Computed values

* ordered In0.5Al0.5As (F-43m), at the lattice parameters of InAlP2: DFT-PBE average electron effective mass 0.25 m_0